| Crystal | System | Method | Remark | Transition level above valence band of monoclinic HfO2 (0/-2) [eV] |
|---|---|---|---|---|
| O interstitial defect in the vicinity of the monoclinic HfO2(001)/a-SiO2 interface | 5.1 Å into the monoclinic HfO2 from interface 2, bonded to 3 Hf + 1 O at charge +2, bonded to 3 Hf at charge -2 | r2SCAN | one site in one model; the defect moves or rebonds away from this site; the same calculation in HSE06 missed its lab check | 1.02 |